{"formula": "TiNb₂N₃", "sg": "P-6m2", "case": "P-for-N substitution (next to 6 Nb), 1/12 substitution", "xc": "MS-PBEl", "DOS within ~0.4 eV of E_F [states/eV per atom]": 0.431}
{"formula": "YTaO₄ (yttrium tantalate)", "sg": "Pmn2₁", "case": "(100) facet, 5.3 Å thick film", "xc": "hybrid DFT (HSE06)", "surface energy [J m-2]": 1.1}
{"formula": "ScIrCoSn", "sg": "F-43m", "xc": "SevenNet-l3i5 (machine-learned potential)", "cell volume per atom [Å3/atom]": 16}
{"formula": "gahnite (zinc aluminate)", "case": "Ag-for-Zn substitution, 1/8 substitution", "xc": "r2SCAN+D3(BJ)-ATM", "net spin magnetisation per cell [Bohr magnetons]": 1, "highest spin moment of any atom [Bohr magnetons]": 0.391}
{"formula": "W₃VS₇Se", "sg": "Pm", "case": "neutral vacant S site (site 2 of 7), supercell of 24 atoms", "xc": "PBEsol+DMFT", "maximum long-time d-shell magnetic moment in the paramagnetic phase [Bohr magnetons]": 0.267, "maximum equal-time d-shell moment [Bohr magnetons]": 1.803}
{"formula": "Ti₃Nb₂Ru₆Al", "sg": "Pmm2", "case": "Ta-for-Ti substitution (next to 8 Ru), 1/6 substitution", "xc": "DFT (r2SCAN)", "remark": "doubtful: the average over energy may be far from the value at the Fermi level itself, and can even change the other way", "DOS within ~0.4 eV of E_F [states/eV per atom]": 0.605}
{"formula": "Cd₂Hg₂S₃Se", "sg": "Pm", "xc": "DFT (r2SCAN)", "bulk modulus K [GPa]": 57}
{"formula": "AgAl(100) surface", "sg": "C2/m", "case": "4.1 Å thick film", "xc": "EAM (force field)", "surface energy [J m-2]": 1.0}